Computed values

Calculations on Ag2 Mg1 Sb1 (P4/mmm, no. 123) with DFT (r2SCAN) yield a permittivity at 633 nm (ε1) of 2.9 and a permittivity at 633 nm (ε2) of 29. Calculations on Dy2 Ni1 Sn6 (Cmmm, no. 65) with DFT (r2SCAN) yield a permittivity at 633 nm (ε1) of -4.2 and a permittivity at 633 nm (ε2) of 24. Calculations on In1 O1 Sr3 (C2/c, no. 15) with r2SCAN+rVV10 yield a permittivity at 633 nm (ε1) of -2.2 and a permittivity at 633 nm (ε2) of 7.8. With DFT (r2SCAN), we obtain for YMg2Si2 (P4/mmm) a permittivity at 633 nm (ε1) of 7.8 and a permittivity at 633 nm (ε2) of 18. Calculations on Bi3 Ni1 Sr1 (Pmn2₁, no. 31) with r2SCAN+rVV10 yield a permittivity at 633 nm (ε1) of -4.8 and a permittivity at 633 nm (ε2) of 21. With DFT (r2SCAN), we obtain for HfCuIn (Cmcm) a permittivity at 633 nm (ε1) of 4.5 and a permittivity at 633 nm (ε2) of 23. Calculations on Au1 Ni1 Rh1 Sn1 (F4̄3m, no. 216) with DFT (r2SCAN) yield a permittivity at 633 nm (ε1) of 0.02 and a permittivity at 633 nm (ε2) of 14. Calculations on Ge1 Hf2 (I4/mcm, no. 140) with DFT (r2SCAN) yield a permittivity at 633 nm (ε1) of 4.7 and a permittivity at 633 nm (ε2) of 15.